Simulation summary

* orthorhombic N4TaY3 [Cmmm, orthorhombic], on the lattice of Sc3TaN4: OFR2 theoretical energy gap 0.00 eV
* Ni4InGe3 [Im-3m]: HSE06 theoretical energy gap 0.00 eV